{"compound": "Th2SnPbS6", "space_group": "P-1", "system": "m/n superlattice, m = 2, n = 2", "method": "HSE06", "density [g/cm³]": 6.410, "mean distance to the nearest neighbour [Å]": 2.748, "lattice constant a [Å]": 7.992, "lattice constant b [Å]": 8.099, "lattice constant c [Å]": 8.556, "mean distance from Sn to its 6 nearest neighbours [Å]": 2.950}